Calculated properties

Formula, Symmetry, Case, Theory, Remark, Result
delafossite ScCuO₂, R-3m, uniaxial strain ∥ [1-100]: -2.4%, PBEsol, without LO-TO splitting, highest-frequency Γ mode without LO–TO splitting 696 cm⁻¹
KLiMg2As2, P4mm, -, r2SCAN, -, formation energy -0.8 eV per atom
CaPdP₂O₆, R3, -, HSE06, -, calculated energy gap 2.4 eV
LiSrSb, P4/nmm, -, LDA, doubtful, electron effective mass m* 0.51 mₑ
AgCu, P6₃/mmc, -, r2SCAN, -, (ρλ)_ab 13.69 10⁻¹⁶ Ω m²; ρ_0λ along c 10.25 10⁻¹⁶ Ω m²
Na₂LiAg₃C₆, R32, -, r2SCAN+D3(BJ)-ATM+SOC, -, V/N 19 A^3/atom
Sr₄Ag₂N, I4/mmm, -, PET-OMat-S (machine-learned potential), -, B_0 29 GPa
B₂NP, I-42d, -, LAK, doubtful, electron effective mass m* 0.40 mₑ
CsHF2, R-3m, -, r2SCAN, -, electron effective mass m* 0.58 mₑ
CaTa₂O₆, C2/m, -, HSE06, -, calculated minimum direct band gap 5.869 eV
RbAlF₄, P4/mmm, -, r2SCAN, -, calculated energy gap 8.1 eV
Ta₅V, P4/mmm, uniaxial strain ∥ [110]: +3%, PET-OMat-S (machine-learned potential), without LO-TO splitting, highest-frequency Γ mode without LO–TO splitting 194 cm⁻¹